crystal	case	method	remark	binding energy of the complex (positive = bound) for H_i (q = +1) + N_i (q = -3) -> (H_i–N_i) (q = -2) [eV]
monoclinic HfO2	nearest-neighbor H_i–N_i pair	HSE06 hybrid DFT	H_i–N_i(-2) can rearrange into a lower defect; the host may rearrange around H_i–N_i(-2); H_i–N_i can rearrange into a lower defect; N_i(-3) can rearrange into a lower defect; the host may rearrange around N_i(-3); N_i can rearrange into a lower defect	1.88